| compound | symmetry | method | remark | energy of mixing from Sr2HfTiO6 and Pb2HfTiO6 in the P4/mmm structure [meV/atom] |
|---|---|---|---|---|
| SrPbHfTiO6 | Pmmm | SevenNet-l3i5 (machine-learned potential) | doubtful: the cell and its end members may not have kept one structure | -1.146 |